crystal & symmetry & case & method & remark & transition level above valence band (0/-1) [eV] & transition level below conduction band (0/-1) [eV] \\
\hline
4H-carborundum & P63mc & P_Si–V_Si pair, one Si(h) and one Si(k) site, total magnetic moment 3 μB in charge state 0 and 2 μB in charge state -1, metastable configuration for charge -1 & HSE06 & the spin is unsure & 1.82 & 1.32 \\